When As incorporated on the Si sublattice (site 1 of 5) in C₃Ge₈Si₅ (Cm) (site fraction 1/15) is calculated with hybrid DFT (HSE06) (remark: doubtful: it includes the strain energy of another functional's geometry), the ΔE_sub is 0.63 eV.